Within r2SCAN+rVV10, the Al4 Cu2 Fe1(101) surface (I4/mmm, no. 139) (7.6 Å film) is found to have a calculated band gap of 0.0 eV.

the N2 Ti1 Zr2(010) surface (C2/m, no. 12) (9.2 Å film) was studied in HSE06, where its calculated band gap equals 0.0 eV.

the C1 N4 Nb4 Ta1(110) surface (I4mm, no. 107) (6.6 Å film) was studied in HSE06, where its calculated band gap equals 0.0 eV.

A (101)-cut slab of Mo2 Ti3 Zn1 (about 9 Å thick ({310} on the underlying cubic axes), with Nb for the outermost Ti) was studied in SCAN+rVV10, where its calculated band gap equals 0.0 eV.

the Pb2 S1 Se2 Sn1(11-20) surface (P-3m1, no. 164) (8.5 Å film) was studied in HISS, where its calculated band gap equals 1.5 eV.

The (11-20) surface of CoPt2Ni4 (R3m) (6.5 Å film) was studied in r2SCAN+rVV10, where its calculated band gap equals 0.0 eV.

Within PBEsol, the La2 Mg1 O6 Sn1(11-20) surface (R-3, no. 148) (5.7 Å film) is found to have a calculated band gap of 2.7 eV.

the Cr1 Ru3(11-20) surface (P-6m2, no. 187) (8.0 Å film) was studied in vdW-DF-cx, where its calculated band gap equals 0.0 eV.

A (0001)-cut slab of Eu1 Hg3 (about 8 Å thick) was studied in HSE06 (remark: not the ground state), where its calculated band gap equals 0.0 eV.

the Au1 Ca1 Ga2 Pd1(100) surface (P4/nmm, no. 129) (4.2 Å film) was studied in HISS, where its calculated band gap equals 0.0 eV.

Within LAK, Ba2 Mg1 Si2 Sr1 (Pmc2_1, no. 26) is found to have a calculated band gap of 0.4 eV.

the Ag1 Ba1 Ga3(100) surface (I4mm, no. 107) (4.5 Å film) was studied in r2SCAN, where its calculated band gap equals 0.0 eV.